[HSE06 on r2SCAN geometries] SiO₂, struck Si lattice atom, alpha-quartz phase, 4 bonds to oxygen, simulation cell of 180 atoms at 0 K, initial velocity roughly 3° from [101̄0] and 50° from head-on to a bonded neighbour, O atom 4.0 Å forward along that line and 1.0 Å off it, one run with recoil energy 35.7 eV (remark: not checked against measurements): maximum potential energy along the trajectory relative to the perfect crystal = 28.15 eV
[r2SCAN molecular dynamics] WSe₂, struck W lattice atom, 2H polytype (6 Se neighbours), 150-atom box at 0 K on the r2SCAN+rVV10 lattice, knock-on aimed ~3° off one bond, into its partner, 3° from head-on at a bonded neighbour, 131° from the c axis, clearing the Se atom 2.5 Å ahead by 0.1 Å, single 17.2 eV knock-on run: potential energy relative to the perfect crystal at 10.64 fs = 2.57 eV, potential energy relative to the perfect crystal at 13.53 fs = 4.11 eV, potential energy relative to the perfect crystal at 19.99 fs = 7.22 eV, potential energy relative to the perfect crystal at 30.05 fs = 6.35 eV, potential energy relative to the perfect crystal at 41.95 fs = 6.68 eV, potential energy relative to the perfect crystal at 63.19 fs = 10.44 eV
[r2SCAN molecular dynamics] InGaZnO4, recoiling O atom, layered, Ga/Zn-ordered structure, axes b < a < c, bonded to 1 Ga and 3 In, 182-atom cell at 0 K, kicked along [-0.05 1 0.05], 39° from pointing at a bonded neighbour, on a line that passes 0.5 Å from the O atom 3.3 Å ahead, one trajectory after a recoil of 15.7 eV (remark: may be off, as a trajectory didn't conserve energy well; may depend on the k-points and the cell's size): potential energy relative to the perfect crystal at 2.45 fs = 0.55 eV, potential energy relative to the perfect crystal at 4.09 fs = 1.80 eV, potential energy relative to the perfect crystal at 5.75 fs = 3.55 eV, potential energy relative to the perfect crystal at 8.38 fs = 6.05 eV, potential energy relative to the perfect crystal at 12.39 fs = 6.11 eV, potential energy relative to the perfect crystal at 19.08 fs = 7.11 eV
[r2SCAN molecular dynamics] hexagonal GaN (P6₃mc), struck N lattice atom, hexagonal wurtzite lattice, struck atom bound to 4 gallium atoms, cell of 192 atoms at 0 K, a single 32.6 eV recoil in the [0.11 0.08 -0.19 -1] direction, 10° from heading straight for a bonded atom, initial line of flight missing the gallium atom 1.9 Å ahead by 0.3 Å: potential energy relative to the perfect crystal at 26.51 fs = 14.81 eV, potential energy relative to the perfect crystal at 39.06 fs = 21.16 eV, potential energy relative to the perfect crystal at 59.01 fs = 19.27 eV, potential energy relative to the perfect crystal at 88.12 fs = 24.90 eV, potential energy relative to the perfect crystal at 129.72 fs = 19.71 eV, potential energy relative to the perfect crystal at 196.61 fs = 17.90 eV